formula, system, theory, remark, q_IAO(C) in the ground state [e]
SiO2 on the polar faces of 4H-SiC, C atom (bonded to 1 C at 1.37 Å and 2 Si at 1.79 to 1.80 Å; bonded to the added C; 3.3 Å into the 4H-SiC from the interface at the Si face (0001) of 4H-SiC) at interstitial C (charge 0; spin moment 2 μB; 4.2 Å into the 4H-SiC from the interface at the Si face (0001) of 4H-SiC) in a stack, HSE06, one small model of the interface, -0.65